melt-quenched amorphous InGaZnO4 (quench rate 270 K/ps), O atom (bonded to 4 Zn; 2.87 Å from the defect) at an O vacancy holding one H (charge -1; as H on metal; the missing O was bonded to 2 In and 2 Zn; nearest metals Zn at 1.9 Å, In at 2.0 Å, In at 2.5 Å, Zn at 2.8 Å and In at 3.5 Å) by DFT-r2SCAN (remark: not checked against measurements; a learned potential made the glass; metals trap two of the electrons, and in HSE06 such forms are almost never as stable as charge +1; includes a lasting rearrangement of the glass; without the cell's charged background, about 0.2 eV higher per unit of positive charge; with the core hole its sign may differ) → initial-state O 1s binding-energy shift (relative to its element's mean in the defect-free film) 0.43 eV, initial-state O 1s binding-energy shift (relative to the same atom without the defect) 0.15 eV